Computed values

[PBEsol] Ca4OCl6 [P6_3mc], F dopant on an O site, site fraction 1/4: substitution energy E_sub = 1.9 eV
[MACE-MPA-0 (machine-learned potential)] Cu2SiO3 [Cmc2_1], Al dopant on a Si site, site fraction 1/6 (remark: doubtful: it relaxed to a cell whose proportions differ from the given one's by over 8%): substitution energy E_sub = -0.1 eV